Calculated properties

thermal ALD of Cu on Cu(111) from Cu(hfac)(cod), then (CH3)3CNH2, doses: 10 Pa for 2 s then 100 Pa for 10 s, with 5 s purges, cod: 1,5-cyclooctadiene, hfac: hexafluoroacetylacetonate | a mean-field microkinetic model on rev-vdW-DF2 (worse than guessing on published processes) (remark: this model missed its lab check; the precursor already loosens a ligand as it lands; the model has no sink for the precursor's carbon, so any that stays limits growth; no growth of Cu, with solid C favoured; that may be false, as this functional puts deposition too far uphill; not yet steady) | net Cu growth per cycle (100 °C): 0.018 atoms/nm² | net Cu growth per cycle (200 °C): 0.034 atoms/nm²